Computed values

Calculations on gaseous AlMe(NMe3) (name: methyl(trimethylamine)aluminium) with G0W0@ωB97X-D3(BJ)//ωB97X-D3(BJ) (remark: not checked against measurements) yield a binding energy of occupied level 2 (counted from the highest, with levels of like energy grouped) of 9.9 eV, a binding energy of occupied level 3 (counted from the highest, with levels of like energy grouped) of 11.9 eV, a binding energy of occupied level 4 (counted from the highest, with levels of like energy grouped) of 12.9 eV, a binding energy of occupied level 5 (counted from the highest, with levels of like energy grouped) of 13.8 eV, a binding energy of occupied level 6 (counted from the highest, with levels of like energy grouped) of 14.1 eV and a binding energy of occupied level 7 (counted from the highest, with levels of like energy grouped) of 14.9 eV.
Calculations on gaseous AlH2I (name: dihydridoiodoaluminium) with G0W0@ωB97X-D3(BJ)//ωB97X-D3(BJ) (remark: not checked against measurements) yield a binding energy of occupied level 2 (counted from the highest, with levels of like energy grouped) of 10.3 eV, a binding energy of occupied level 3 (counted from the highest, with levels of like energy grouped) of 11.4 eV, a binding energy of occupied level 4 (counted from the highest, with levels of like energy grouped) of 12.0 eV, a binding energy of occupied level 5 (counted from the highest, with levels of like energy grouped) of 14.9 eV and a binding energy of occupied level 6 (counted from the highest, with levels of like energy grouped) of 21.2 eV.
With G0W0@ωB97X-D3(BJ)//ωB97X-D3(BJ), we obtain for gaseous AlHI2 (name: hydridodiiodoaluminium) (remark: not checked against measurements) a binding energy of occupied level 2 (counted from the highest, with levels of like energy grouped) of 10.3 eV, a binding energy of occupied level 3 (counted from the highest, with levels of like energy grouped) of 10.7 eV, a binding energy of occupied level 4 (counted from the highest, with levels of like energy grouped) of 11.6 eV, a binding energy of occupied level 5 (counted from the highest, with levels of like energy grouped) of 12.0 eV, a binding energy of occupied level 6 (counted from the highest, with levels of like energy grouped) of 14.6 eV and a binding energy of occupied level 7 (counted from the highest, with levels of like energy grouped) of 21.3 eV.
Calculations on gaseous ZnMe(NiPr2) (name: (diisopropylamido)(methyl)zinc) with G0W0@ωB97X-D3(BJ)//ωB97X-D3(BJ) (remark: not checked against measurements) yield a binding energy of occupied level 2 (counted from the highest, with levels of like energy grouped) of 9.9 eV, a binding energy of occupied level 3 (counted from the highest, with levels of like energy grouped) of 11.2 eV, a binding energy of occupied level 4 (counted from the highest, with levels of like energy grouped) of 11.6 eV, a binding energy of occupied level 5 (counted from the highest, with levels of like energy grouped) of 11.9 eV, a binding energy of occupied level 6 (counted from the highest, with levels of like energy grouped) of 12.4 eV and a binding energy of occupied level 7 (counted from the highest, with levels of like energy grouped) of 12.5 eV.
With G0W0@ωB97X-D3(BJ)//ωB97X-D3(BJ), we obtain for gaseous [ZnCl2]2 (name: zinc dichloride dimer) (remark: not checked against measurements) a binding energy of occupied level 2 (counted from the highest, with levels of like energy grouped) of 11.7 eV, a binding energy of occupied level 3 (counted from the highest, with levels of like energy grouped) of 12.4 eV, a binding energy of occupied level 4 (counted from the highest, with levels of like energy grouped) of 12.8 eV, a binding energy of occupied level 5 (counted from the highest, with levels of like energy grouped) of 13.0 eV, a binding energy of occupied level 6 (counted from the highest, with levels of like energy grouped) of 13.4 eV and a binding energy of occupied level 7 (counted from the highest, with levels of like energy grouped) of 13.8 eV.
Calculations on gaseous MgMe(NH2) (name: amido(methyl)magnesium) with G0W0@ωB97X-D3(BJ)//ωB97X-D3(BJ) (remark: not checked against measurements) yield a binding energy of occupied level 2 (counted from the highest, with levels of like energy grouped) of 9.6 eV, a binding energy of occupied level 3 (counted from the highest, with levels of like energy grouped) of 12.5 eV, a binding energy of occupied level 4 (counted from the highest, with levels of like energy grouped) of 13.3 eV, a binding energy of occupied level 5 (counted from the highest, with levels of like energy grouped) of 15.2 eV, a binding energy of occupied level 6 (counted from the highest, with levels of like energy grouped) of 21.2 eV and a binding energy of occupied level 7 (counted from the highest, with levels of like energy grouped) of 25.0 eV.
With G0W0@ωB97X-D3(BJ)//ωB97X-D3(BJ), we obtain for gaseous TeH(OMe) (name: hydrido(methoxo)tellurium) (remark: not checked against measurements) a binding energy of occupied level 2 (counted from the highest, with levels of like energy grouped) of 10.6 eV, a binding energy of occupied level 3 (counted from the highest, with levels of like energy grouped) of 11.6 eV, a binding energy of occupied level 4 (counted from the highest, with levels of like energy grouped) of 12.6 eV, a binding energy of occupied level 5 (counted from the highest, with levels of like energy grouped) of 15.2 eV, a binding energy of occupied level 6 (counted from the highest, with levels of like energy grouped) of 15.7 eV and a binding energy of occupied level 7 (counted from the highest, with levels of like energy grouped) of 20.0 eV.
Calculations on gaseous Li(OAc) (name: (acetato)lithium) with G0W0@ωB97X-D3(BJ)//ωB97X-D3(BJ) (remark: not checked against measurements) yield a binding energy of occupied level 2 (counted from the highest, with levels of like energy grouped) of 10.6 eV, a binding energy of occupied level 3 (counted from the highest, with levels of like energy grouped) of 13.1 eV, a binding energy of occupied level 4 (counted from the highest, with levels of like energy grouped) of 13.8 eV, a binding energy of occupied level 5 (counted from the highest, with levels of like energy grouped) of 15.3 eV, a binding energy of occupied level 6 (counted from the highest, with levels of like energy grouped) of 15.5 eV and a binding energy of occupied level 7 (counted from the highest, with levels of like energy grouped) of 17.4 eV.
Calculations on gaseous TeH(SiMe3) (name: hydrido(trimethylsilyl)tellurium) with G0W0@ωB97X-D3(BJ)//ωB97X-D3(BJ) (remark: not checked against measurements) yield a binding energy of occupied level 2 (counted from the highest, with levels of like energy grouped) of 9.7 eV, a binding energy of occupied level 3 (counted from the highest, with levels of like energy grouped) of 11.2 eV, a binding energy of occupied level 4 (counted from the highest, with levels of like energy grouped) of 12.1 eV, a binding energy of occupied level 5 (counted from the highest, with levels of like energy grouped) of 13.9 eV, a binding energy of occupied level 6 (counted from the highest, with levels of like energy grouped) of 14.1 eV and a binding energy of occupied level 7 (counted from the highest, with levels of like energy grouped) of 14.6 eV.
With G0W0@ωB97X-D3(BJ)//ωB97X-D3(BJ), we obtain for gaseous GaF2Cl (name: chlorodifluorogallium) (remark: not checked against measurements) a binding energy of occupied level 2 (counted from the highest, with levels of like energy grouped) of 14.3 eV, a binding energy of occupied level 3 (counted from the highest, with levels of like energy grouped) of 15.0 eV, a binding energy of occupied level 4 (counted from the highest, with levels of like energy grouped) of 15.5 eV, a binding energy of occupied level 5 (counted from the highest, with levels of like energy grouped) of 15.7 eV, a binding energy of occupied level 6 (counted from the highest, with levels of like energy grouped) of 16.0 eV and a binding energy of occupied level 7 (counted from the highest, with levels of like energy grouped) of 17.8 eV.